Ge (Fd-3m), N on Ge's site at the 90° Shockley partial, Burgers vector 1/6⟨112⟩, line along ⟨110⟩, glide plane (111), core structure: glide set, with the double-period reconstruction, one defect per 16.1 Å of line by r²SCAN (remark: not checked against measurements) → charge transition level ε(+1/0) in the bulk, relative to the VBM 0.11 eV, charge transition level ε(0/-1) in the bulk, relative to the VBM 0.22 eV